{"compound": "monoclinic HfO₂", "system": "gold at the hafnium position (Au_Hf), total spin moment of 0 μB in the +1 charge state and 1 μB in the 0 charge state, with a metastable structure in the 0 charge state", "method": "HSE", "remark": "one charge is never the lowest (negative U); such barriers missed their lab check, and real ones can be far lower", "Marcus capture barrier (electron capture at charge +1) [eV]": 1.47}